Computed values

formula  space group  case  functional  density of states N(E) averaged over approximately E_F ± 0.4 eV [states/eV per atom]  elastic strain energy [meV per atom]  uniaxial stress (+ tensile, − compressive) [GPa]
orthorhombic Nb3HfO8  Pmmm  uniaxial [100] strain of +2%  DFT (PBEsol)  0.507  3.557  4.707